* oxygen vacancy (V_O) close to the interface between amorphous HfO2 and amorphous InGaZnO4, 1.1 Å into the amorphous HfO2 from interface 1, total charge +1, reaction: H in the O vacancy → the vacancy + H on a nearby anion: HSE06 (remark: one path at one site in one model; an end point may not be fully relaxed; may include a change elsewhere in the stack; not checked against measurements) ΔE‡ (forward) 2.67 eV
* regular Al-O bond near the amorphous Al2O3/bixbyite In2O3(001) interface, 0.4 Å into the amorphous Al2O3 from interface 1, total charge 0, reaction: Al-O + H2 → Al-H + H-O: r²SCAN+rVV10 (remark: one path at one site in one model; the bonds that change differ from those named; not checked against measurements) ΔE‡ (forward) 1.23 eV, back-reaction barrier, Eb,rev 0.13 eV, ΔE_rxn 1.09 eV
* Si dangling bond backed by two Si and one O near the SiO2/Si0.75Ge0.25(001) interface, with the Si0.75Ge0.25 strained to Si, 0.7 Å into the Si0.75Ge0.25 from interface 2, total charge 0, reaction: Si• + HF → Si-F + H: LC-ωPBE (remark: one path at one site in one model; the released atom ends up bonded, not free; not checked against measurements) ΔE‡ (forward) 1.20 eV, back-reaction barrier, Eb,rev 1.89 eV, ΔE_rxn -0.69 eV
* an O vacancy near the interface of amorphous Al2O3 on amorphous InGa3Zn2O8, 5.1 Å into the amorphous Al2O3 from interface 2, total charge 0, reaction: the O vacancy + H2 → 2 H on its cations: r²SCAN+rVV10 (remark: one path at one site in one model; the reactants have a lower arrangement; not checked against measurements) ΔE‡ (forward) 0.81 eV, ΔE_rxn -0.87 eV